Calculated properties

[harmonic transition-state theory on rev-vdW-DF2] reaction Ru(PhEt)(chd)* → Ru(cyclo[C(CHCH3)CHCHCHCHCH])(chd)* + H* on Ru(0001) precovered with 5.0 H per nm², 1.59 nm² cell, PhEt: ethylbenzene, chd: 1,3-cyclohexadiene (remark: this method missed its lab check on clean surfaces' barriers; the search may have missed a lower arrangement of the layer; any barrier to entering the layer is left out; may be too fast, as any rise to the separated fragments isn't counted): base-10 logarithm of the reaction probability per incident gas molecule at 300 °C, if not blocked by the layer = 0.0
[harmonic transition-state theory on RPBE//rev-vdW-DF2] *MoOCl4 → *MoCl4 + *O on Mo(321) predosed with oxygen to 10.8 atoms nm⁻², cell cross-section 1.11 nm^2 (remark: the layer rearranges into a higher form than its reference, and a lower one may exist; the barrier may be far too high, as the top wasn't joined to the reactant; no saddle, as the path falls straight to the products; may be too fast, as any rise to the separated fragments isn't counted): base-10 logarithm of the reaction probability per incident gas molecule at 300 °C, if not blocked by the layer = -4.7
[harmonic transition-state theory on r2SCAN+rVV10//rev-vdW-DF2] Si3H8* dissociation to SiH3SiH2SiH2* + H* over Si-precovered, Si-terminated tetragonal MoSi2(112) (16.9 adatoms/nm²), cell cross-section 1.24 nm^2 (remark: the same calculation in rev-vdW-DF2 missed its lab check on clean surfaces' barriers; the layer has a lower arrangement that the search missed; the surface itself rearranges; counts from the reactant's rearranged layer): log10 of the reaction probability per gas-surface collision at 300 °C = -4.2
[harmonic transition-state theory on rev-vdW-DF2] reaction Cu(acac)2* → Cu(CH3C(O)CHC(CH2)O)(acac)* + H* on Al-terminated θ-CuAl2(001) precovered with 2.7 C2H5 per nm², 1.83 nm² cell, acac: acetylacetonate (remark: this method missed its lab check on clean surfaces' barriers; the surface itself rearranges; may be too fast, as any rise to the separated fragments isn't counted): base-10 logarithm of the reaction probability per incident gas molecule at 300 °C, if not blocked by the layer = 0.0
[harmonic transition-state theory on r2SCAN+rVV10//rev-vdW-DF2] loss of one H atom from adsorbed HCOOH to the Rh(111) surface, leaving COOH* and H*, at a CH2CHCH2 precoverage of 3.0 per nm², cell cross-section 1.01 nm^2 (remark: the same calculation in rev-vdW-DF2 missed its lab check on clean surfaces' barriers; any barrier to entering the layer is left out; the slab's lower magnetic state isn't used): base-10 logarithm of the reaction probability per incident gas molecule at 300 °C, if not blocked by the layer = 0.0
[harmonic transition-state theory on rev-vdW-DF2] the reaction CH3OH* → CH3* + OH* on Ir(111) precovered with 13.6 F per nm², 1.03 nm² cell (remark: this method missed its lab check on clean surfaces' barriers; any barrier to entering the layer is left out; only an estimate, as no saddle converged): base-10 logarithm of the reaction probability per incident gas molecule at 300 °C, if not blocked by the layer = 0.0
[harmonic transition-state theory on optB88-vdW//rev-vdW-DF2] reaction AlH2(Cp)* → AlH2* + (Cp)* on Al/Ir-terminated IrAl(110) (remark: the same calculation in rev-vdW-DF2 missed its lab check on barriers; the barrier may be far too high, as the path may not begin at the reactant's lowest pose): log10 of the reaction probability per gas-surface collision at 300 °C = 0.0